Simulation summary

Crystal; System; Functional; Remark; Result
(0001) face of beta-Si3N4 bearing 6.0 NH2 and 6.0 NH species per square nanometre; "C atom (in C9H17N2Zr; bonded to 3 H and N; one of 4 alike) of the adsorbed product of the step N-H* + ZrCp(NMe2)3 → N-Zr(C5H5)(NMe2)2* + HNMe2, adsorbed at a surface density of 0.67 × 10¹⁴ per cm²"; r2SCAN ΔSCF on r2SCAN+rVV10 geometries; "not checked against measurements; the product may have lower forms"; initial-state part of the C 1s shift (relative to C bonded to 3 H and N in gaseous ZrCp(NMe2)3) -0.16 eV
(101) surface of α-cristobalite SiO2 with a single-silanol density of 4.9 nm⁻²; "C atom (in C2H5OSb; bonded to 2 H, O and C) of the adsorbed product of the step O-Sb(OEt)2* + H → O-Sb(OEt)* + EtOH (earlier: Sb(OEt)3 binds at O-H and loses OEt as EtOH), adsorbed at a surface density of 0.61 × 10¹⁴ per cm²"; r2SCAN ΔSCF on r2SCAN+rVV10 geometries; "not checked against measurements; the product may have lower forms"; initial-state part of the C 1s shift (relative to C bonded to 2 H, O and C in gaseous Sb(OEt)3) 0.22 eV